Simulation summary

r2SCAN predicts that Cl at the Σ5 (001) twist boundary in face-centred cubic Ir (solute on the Ir site 0.6 Å away from the interface plane, boundary area of 0.74 nm² per solute atom) (remark: this method missed its lab check) has a segregation energy from substitutional solution in bulk iridium (negative when the solute is bound) of -2.05 eV.
r2SCAN predicts that Ag at the Ir(111)/β-Si3N4(0001) coincidence interface (most compressed Ir site substituted (one solute per 1.60 nm²), 25:3 commensurate cells, misorientation 30°, Si3N4 strains 3.2% and 3.2%) (remark: not checked against measurements; an idealized interface, with no sites tried inside the Si3N4) has a segregation energy from substitutional solution in bulk iridium (negative when the solute is bound) of -0.04 eV.
r2SCAN predicts that interfacial Mg in the Ir(111)/bcc-Ta(110) coincidence-lattice supercell (one solute per 0.77 nm² of interface, lattice-matched at 6:5 surface cells with a 19.5° twist, mismatch strain of 0.8% and -1.3% taken up by Ta) (remark: not checked against measurements; an idealized interface, with no sites tried inside the Ta) has a segregation energy at the most stable site, relative to a substitutional site in bulk Ir (negative = favorable segregation) of -0.11 eV.
PBEsol predicts that ruthenium at the coincidence-lattice interface of iridium (111) with the aluminum-terminated (0001) face of α-phase Al2O3 (one solute per 0.77 nm² of interface, lattice-matched at 3:1 surface cells with a 30° twist, mismatch strain of -1.1% and -1.1% taken up by Al2O3) (remark: not checked against measurements; an idealized interface, with no sites tried inside the Al2O3; the cell's two interfaces act on each other across the thin layer) has a segregation energy at the most stable site, relative to a substitutional site in bulk Ir (negative = favorable segregation) of -0.10 eV.
r2SCAN gives Mo at the coincidence interface of Ir(111) with N-terminated wurtzite AlN(000-1) (one solute atom per 0.77 nm², matched at 4:3 surface cells, rotated by 30°, AlN strained by 1% and 1%) (remark: not checked against measurements; an idealized interface, with no sites tried inside the AlN) a segregation energy at the most stable site, relative to a substitutional site in bulk Ir (negative = favorable segregation) of -0.04 eV.
r2SCAN predicts that Mn solute atom at a CSL interface of Ir(111) and Ti(0001) (replacing the most compressed Ir, coverage one solute atom per 1.02 nm², 16:13 matching of surface cells, rotation 13.9°, Ti strain 2.7% and 2.7%) (remark: not checked against measurements; an idealized interface, with no sites tried inside the Ti; the interface's composition is only metastable; a lower structure may exist) has a segregation energy from substitutional solution in bulk iridium (negative when the solute is bound) of -0.03 eV.
RPBE gives Co at the Ir/TaN coincidence phase boundary, (111) plane of Ir against the N-terminated (0001) plane of WC-type TaN (one solute per 1.02 nm² of interface, lattice-matched at 16:13 surface cells with a 13.9° twist, mismatch strain of 2.7% and 2.7% taken up by TaN) (remark: not checked against measurements; an idealized interface, with no sites tried inside the TaN) a segregation energy at the most stable site, relative to a substitutional site in bulk Ir (negative = favorable segregation) of -0.31 eV.
r2SCAN gives Sn at the coincidence interface of Ir(111) with Si-terminated 3C-SiC(111) (one solute atom per 0.77 nm², matched at 4:3 surface cells, rotated by 30°, SiC strained by 1.9% and 1.9%) (remark: not checked against measurements; an idealized interface, with no sites tried inside the SiC) a segregation energy at the most stable site, relative to a substitutional site in bulk Ir (negative = favorable segregation) of -0.72 eV.